{"compound": "monoclinic C10H10F6BrN2P", "space_group": "C2/m", "method": "rVV10", "formation energy [eV/atom]": -0.71}
{"compound": "tetragonal Na2MoOCl5", "space_group": "I4mm", "method": "HSE06", "volume [Å³/atom]": 29.4}
{"compound": "rhombohedral Ga3Se3S", "space_group": "R-3m", "method": "PBEsol", "lowest optical phonon at the zone centre (negative if imaginary) [cm⁻¹]": 41.64}
{"compound": "hexagonal Mn4GaC2As", "space_group": "P-6m2", "method": "PBEsol", "remark": "doubtful: two programs disagree under PBEsol", "extinction coefficient at 589 nm": 2.957}
{"compound": "hexagonal Re (rhenium)", "space_group": "P63/mmc", "method": "MS0", "volume [Å³/atom]": 14.4}
{"compound": "orthorhombic BaGa4O7", "space_group": "Pmn21", "system": "+1% biaxial strain in the (001) plane, other dimensions held", "method": "r2SCAN", "hole mass (harmonic mean over directions) [m_e]": 1.652, "energy relative to the unstrained cell [meV/atom]": 0.550, "mean in-plane stress, positive in tension [GPa]": 0.928}
{"compound": "monoclinic YLuGe2O7", "space_group": "C2", "method": "PBEsol", "formation energy [eV/atom]": -2.64}
{"compound": "Ni3AlGa2", "space_group": "P4/mmm", "system": "at 2.5 GPa", "method": "PET-OMat-S (machine-learned potential)", "volume [Å³/atom]": 12.0}
{"compound": "tetragonal Pd5CdSb", "space_group": "P4/mmm", "method": "r2SCAN", "density of states within about 0.2 eV of the Fermi level [states/eV per atom]": 0.327}
{"compound": "cubic Sr3SnSe", "space_group": "Pm-3m", "method": "PBEsol", "volume [Å³/atom]": 37.9}
{"compound": "tetragonal W4NbMo5", "space_group": "P4/mmm", "method": "HSE06", "remark": "doubtful", "density of states within about 0.2 eV of the Fermi level [states/eV per atom]": 0.452}
{"compound": "orthorhombic W2Co3PtNi2", "space_group": "Pmm2", "method": "r2SCAN", "longest distance from Co to its first shell of neighbours [Å]": 2.794}
{"compound": "Pb2IrO4", "space_group": "I4/mmm", "method": "BLYP", "remark": "doubtful: it includes the strain energy of another functional's geometry", "formation energy [eV/atom]": -0.85}
{"compound": "trigonal Hf6NO", "space_group": "P-3", "method": "r2SCAN", "lattice constant a [Å]": 5.564, "lattice constant c [Å]": 15.43, "density [g/cm³]": 13.26, "mean distance to the nearest neighbour [Å]": 2.231, "shortest distance from N to its first shell of neighbours [Å]": 2.218, "longest distance from N to its first shell of neighbours [Å]": 2.237}
{"compound": "tetragonal UAuC2", "space_group": "P4/nmm", "method": "PBEsol", "density of states within about 0.2 eV of the Fermi level [states/eV per atom]": 1.175, "spin polarisation near the Fermi level [%]": 31.86, "largest spin moment on one atom [μB]": 0.854}
{"compound": "trigonal NaInHfF6", "space_group": "P312", "system": "+3% biaxial strain in the (10-10) plane, other dimensions held", "method": "HSE06", "calculated band gap [eV]": 5.75}
{"compound": "AuFeClBr3", "space_group": "P1", "method": "rev-vdW-DF2", "formation energy [eV/atom]": -0.52}
{"compound": "orthorhombic Lu2InSi2", "space_group": "Immm", "system": "on the lattice of Lu2AlSi2", "method": "r2SCAN", "mean distance to the nearest neighbour [Å]": 2.580, "mean distance from the In site to its 4 nearest neighbours [Å]": 2.615}
{"compound": "tetragonal CoNi2Zn", "space_group": "P4/mmm", "method": "PBEsol", "volume [Å³/atom]": 10.9}
{"compound": "HfMn2Hg3", "space_group": "P4/mmm", "method": "HSE06", "calculated band gap [eV]": 0.00}
{"compound": "monoclinic La2Mo2C3", "space_group": "C2/m", "method": "GAM", "formation energy [eV/atom]": 0.33}
{"compound": "Mo5Al2", "space_group": "R-3m", "method": "EAM (force field)", "bulk modulus [GPa]": 162}
{"compound": "C5H8NO3PS", "space_group": "P21/c", "system": "at 4.5 GPa", "method": "r²SCAN+D3(BJ)", "calculated band gap [eV]": 2.83}
{"compound": "monoclinic Mg2Ta3O8", "space_group": "C2/m", "system": "on the lattice of Mg2V3O8", "method": "vdW-DF2", "remark": "doubtful: a missing or small moment may come from starting with too little spin, or none", "density of states within about 0.4 eV of the Fermi level [states/eV per atom]": 0.257}
{"compound": "tetragonal MnNi2As", "space_group": "P4/mmm", "system": "-1.6% biaxial strain in the (001) plane", "method": "r2SCAN", "density of states within about 0.4 eV of the Fermi level [states/eV per atom]": 0.550, "spin polarisation near the Fermi level [%]": -15.63, "largest spin moment on one atom [μB]": 3.634, "energy relative to the unstrained cell [meV/atom]": 3.363, "mean in-plane stress, positive in tension [GPa]": -3.013}
{"compound": "AgCo4", "space_group": "I4/m", "system": "-3% biaxial strain in the (001) plane", "method": "r2SCAN", "net magnetic moment [μB/atom]": 1.45}
{"compound": "rhombohedral Cd6S5Te", "space_group": "R3", "system": "-0.5% uniaxial strain along [1-100]", "method": "GW (G₀W₀@r²SCAN)", "calculated band gap [eV]": 1.88}
{"compound": "hexagonal TiCo7", "space_group": "P-6m2", "method": "WC", "remark": "doubtful", "net magnetic moment [μB/atom]": 1.03}
{"compound": "tetragonal Sc2CoIn8", "space_group": "P4/mmm", "method": "MACE-MPA-0 (machine-learned potential)", "lowest optical phonon at the zone centre (negative if imaginary) [cm⁻¹]": 48.61}
{"compound": "Fe13Ir3", "space_group": "P4/mmm", "method": "r2SCAN", "volume [Å³/atom]": 12.5}
{"compound": "hexagonal AlB2As3", "space_group": "P63mc", "system": "on the lattice of AlB2P3", "method": "r2SCAN", "mean distance to the nearest neighbour [Å]": 2.051, "mean distance from the As site to its first shell of neighbours [Å]": 2.041}
{"compound": "In4Al2P5As", "space_group": "P3m1", "system": "+0.8% biaxial strain in the (0001) plane", "method": "HSE06", "volume [Å³/atom]": 24.5}